| crystal | space group | system | theory | result |
|---|---|---|---|---|
| tetragonal CeNiSb₂ | P4/nmm, tetragonal | - | HSE06 | density of states within about 0.4 eV of the Fermi level 0.714 states/eV per atom |
| hexagonal WRh₃ | P6₃/mmc, hexagonal | Nb_Rh defect, on 1 of 18 sublattice sites | r²SCAN | density of states within about 0.4 eV of the Fermi level 0.716 states/eV per atom |
| rhombohedral Ba₈Pt₃S | R3̄m, rhombohedral | Sr_Ba defect (next to 2 Pt and 1 S), x_Sr = 3.12% | mBEEF | density of states within about 0.4 eV of the Fermi level 0.713 states/eV per atom |
| rhombohedral Ta₃V₃FeIr | R3, rhombohedral | - | r²SCAN+rVV10 | density of states within about 0.4 eV of the Fermi level 0.681 states/eV per atom; energy of mixing from V6FeIr and Ta6FeIr in the Pm-3 structure 30.25 meV/atom |